Crystal; Symmetry; Case; Functional; Result
SrTiF6; Fm-3m; lattice parameters set to SrSnF6 values; HSE06 hybrid DFT; "average nearest-neighbor distance 1.962 Å; ⟨d_NN⟩ (Ti site, 6-fold coordination) 1.884 Å"
Ca2LaTaO6; R-3; +1.6% biaxial strain parallel to (0001); r2SCAN meta-GGA; "strain energy 6.910 meV per atom; direction-averaged in-plane stress σ_ip (positive for tension) 4.693 GPa"